First-principles data

Compound & Space group & Functional & Result \\
\hline
MoO$_2$I$_2$ (100) surface & C2/c & r²SCAN+D4 & specific surface energy 0.11 J/m^2 \\
Cu2SiO3(SeO3) & P-1 & HSE06+D3 & calculated E$_g$ (direct) 3.47 eV; mass density 4.23 g/cm3 \\
AgGa$_2$As & Pm & r²SCAN+rVV10 & mass density 6.74 g/cm3; ΔE vs. competing phases 59 meV atom⁻¹; cohesive energy E$_c$ 3.24 eV/atom; D(E$_F$) 0.16 per eV per atom \\
Pb$_2$ReTcO$_6$ & Imma & r2SCAN & average volume per atom 14.1 Å3/atom \\